Crystal & System & Theory & BE(Rh 3d5/2) relative to the Fermi edge with single-line experimental calibration [eV] & Rh 3d5/2 CLS relative to the substrate component [eV] & Initial-state term of ΔE_B(Rh 3d5/2) relative to the substrate line [eV] & Final-state contribution to the Rh 3d5/2 core-level shift relative to the substrate peak [eV] \\
\hline
bare Rh(111) & surface Rh atom (bonded to 9 Rh, and to C of the adsorbate; 0.1 Å above the adsorbate-free surface's top heavy atom) beside intact adsorbed HCHO, coverage 1.01 per nm² & r2SCAN ΔSCF on r2SCAN+rVV10 geometries & 307.00 & -0.22 & -0.47 & 0.25 \\